Computed values

Q: What does r2SCAN meta-GGA give for In$_{2}$Al$_{2}$NP$_{3}$ in Amm2 (biaxially strained by -3% in the (001) plane)?
A: The longest Al–X distance (X = first-shell neighbor) is 1.936 angstrom and the strain component in the direction normal to (001) is 3.407 %.

Task: estimate the r2SCAN meta-GGA result for Al6PAs5 in C222 (-0.75% biaxial strain in the (001) plane).
Answer: longest Al–X distance (X = first-shell neighbor) 2.452 angstrom and strain component in the direction normal to (001) 0.711 %